Mg2Zn3CdS2Se4 (P1) by r²SCAN+SOC (remark: doubtful: it includes the strain energy of another functional's geometry) => energy of mixing from MgCd2SSe2 and MgZn2SSe2 in the Cmc21 structure 3.975 meV/atom